Simulation summary

crystal; symmetry; system; measured; theory; remark; formation energy per atom [eV per atom]
monoclinic ordered Mg₀.₅Zn₀.₅Cl₂; C2/m; -; -; PBE+D3; -; -1.6
orthorhombic YAlSi; Cmcm; -; -; WC; doubtful: it includes the strain energy of another functional's geometry; -0.7
orthorhombic Pb₃ZrSn₂O₉; Amm2; -; -; DFT (PBE); doubtful: it includes the strain energy of another functional's geometry; -1.7
orthorhombic NaGaBr₄; Cmcm; -; -; MACE-MPA-0+D3(BJ) (machine-learned potential); -; -1.4
rhombohedral PdAu; R-3m; -; -; DFT (PBEsol); -; -0.1
milotaite (PdSbSe); -; -; -; DFT (PBE); doubtful: it includes the strain energy of another functional's geometry; -0.3
cubic Sc₄CN₃; Pm-3m; -; -; MACE-MPA-0 (machine-learned potential); -; -1.5
tetragonal ZnS; P4₂/mnm; -; ZnS (phase not stated): formation enthalpy = -205.98 kJ/mol (298.15 K); PET-OMat-S (machine-learned potential); -; -0.8
MgTiB4; P6/mmm; -; -; DFT (LDA); -; -0.6
monoclinic ordered Sn₀.₂Si₀.₄Ge₀.₄; Cm; -; -; DFT (r2SCAN); -; 0.1
BiSbSe2Te; P2/m; sheet, 1 layer; -; PET-OMat-S+D3(BJ) (machine-learned potential); -; -0.2
trigonal HfWCN; P31m; -; -; DFT (LDA); -; -0.8